HSE06 on r2SCAN geometries predicts that an O atom (bonded to 2 In, 1 Ga and 1 Zn at 1.86 to 2.42 Å) in a-InGaZnO$_4$ (cooling rate 270 K/ps) (quenched, defect-free, sample ID 7) (remark: such values missed their lab check; a learned potential made the glass) has a ¹⁷O quadrupole coupling C_Q (eQV_zz/h) of 3.67 MHz.